DFT results

| compound | space group | functional | result |
|---|---|---|---|
| AlHf4Ge | I422 | r2SCAN | modulus of rigidity 85.7 GPa; elastic modulus 211 GPa; Poisson's ratio σ 0.23; density 11.5 g/cm^3; bulk modulus −V(∂P/∂V) 130 GPa; universal anisotropy index (5G_V/GR + KV/KR − 6) 0.21 |
| Ca2LaSbN | P4/mmm | r2SCAN | Ca 3d contribution to N(EF) in states per eV per Ca atom 0.43; La 5d contribution to N(EF) in states per eV per La atom 0.97; La 4f contribution to N(EF) in states per eV per La atom 0.081; Sb 5s contribution to N(EF) in states per eV per Sb atom 0.012; Sb 5p contribution to N(EF) in states per eV per Sb atom 0.055; N 2p contribution to N(EF) in states per eV per N atom 0.024 |
| TaCoLaBaO6 | Cm | r²SCAN+U | electron effective mass along b 1.7 m0; electron m* at 3° relative to the a–b plane normal 5.3 m0; me* at 3° from a 11 m0 |
| Mn2Ba3S7 | I4/mmm | r2SCAN | net magnetic moment μ 0.52 Bohr magnetons per atom |